InGaZnO$_4$ in the amorphous phase, O atom (bonded to 2 In and 2 Zn; 3.32 Å from the defect) at an O vacancy holding one H (charge -1; as H on metal; the missing O was bonded to 2 In and 1 Ga; nearest metals Ga at 2.1 Å, Ga at 2.3 Å, In at 2.6 Å, In at 2.8 Å and In at 3.5 Å) by LAK on r²SCAN geometries (remark: such values missed their lab check; a learned potential made the glass; it may ionize in a larger cell; metals trap two of the electrons, and in HSE06 such forms are almost never as stable as charge +1) -> ¹⁷O quadrupolar coupling constant C_Q -1.39 MHz